Within r²SCAN with a full core hole, an O atom (neighbours Ga at 1.81 Å (which has 4 O), Ga at 1.86 Å (5 O), Ga at 2.08 Å (4 O); 2.18 Å from the defect) at an O vacancy (charge 0; the missing O was bonded to 3 Ga; nearest metals Ga at 1.4 Å, Ga at 1.7 Å, Ga at 2.3 Å, Ga at 3.0 Å and Ga at 3.6 Å) in Ga2O3 in the amorphous state (remark: such values missed their lab check; a learned potential made the glass) is found to have a shift in the O K-edge absorption threshold with respect to the same atom without the defect of -0.41 eV and an O K-edge XANES centroid shift (same atom, with defect minus without) of -0.06 eV.

Sr,W-codoped polar orthorhombic ZrO2 (Pca2₁) with 3.12% Sr and 3.12% W on the cation sites (no applied stress, Zr30SrWO64 quasirandom supercell (one configuration), homogeneous reversal via polar-spacer layer interchange) was studied in DFT (LDA) (remark: the same calculation in r2SCAN+rVV10 missed its lab check; real films switch at far lower fields), where its Ec,int from the path's maximum slope, forward direction equals 9.0 MV/cm and its intrinsic Ec from the steepest slope of the path (backward) equals 9.3 MV/cm.

loss of a C atom from CHCHCCHC* to the Rh(100) surface, leaving CHCHCCH* + C* was studied in rev-vdW-DF2, where its breaking C–C bond length in the transition state equals 1.64 Å, its imaginary frequency of the transition state (magnitude, rigid slab) equals 136 cm-1, its q_ads(TS), net Bader charge equals -0.93 e and its zero-point vibrational energy correction to the forward reaction barrier equals -0.12 eV.

Sc,F-codoped monoclinic Hf0.5Zr0.5O2 (P21/c) with Sc on 3.12% of cation sites and F on 1.56% of anion sites (zero pressure, one Zr16Hf15ScO63F SQS) was studied in DFT-HSE06 (remark: not checked against measurements), where its theoretical E_gap (counting any defect levels) equals 5.46 eV.